Computed values

Os(0001) on ReB2(11−20) (rhenium diboride structure)
functional: r²SCAN+rVV10
ideal work of separation: 5.53 J m⁻²
metal–substrate work of adhesion Wa (not exceeding 2σ_metal): 5.53 J m⁻²
contact angle: 59 °
interfacial separation: 1.86 angstrom

film of L10 MnPt(001) on orthorhombic Bi2TeO5(100)
functional: r²SCAN+rVV10
shortest nearest-neighbour distance across the interface: 2.00 angstrom
interfacial dipole shift: -0.11 eV

Cr3Ga/AlGaAs2(001) interface
functional: r2SCAN meta-GGA
γ_int: 1.80 J m⁻²

Fm-3m LaMg3(111) on C2/c Lu2SiO5(11-1)
functional: r²SCAN+rVV10
shortest nearest-neighbour distance across the interface: 2.30 angstrom
interfacial dipole shift: 0.71 eV